Computed values

* CoMn3Ni4 (space group P4/mmm, No. 123), uniaxial [110] strain of +2.4%, laterally clamped: PBEsol (remark: not the ground state) mean distance to the nearest neighbour 2.453 Å, shortest distance from Mn to its first shell of neighbours 2.453 Å, longest distance from Mn to its first shell of neighbours 2.511 Å
* rutile GeO2 (space group P42/mnm), +4.5% shear strain between [001] and [100]: r²SCAN mean distance to the nearest neighbour 1.859 Å, shortest distance from Ge to its first shell of neighbours 1.859 Å, longest distance from Ge to its first shell of neighbours 1.909 Å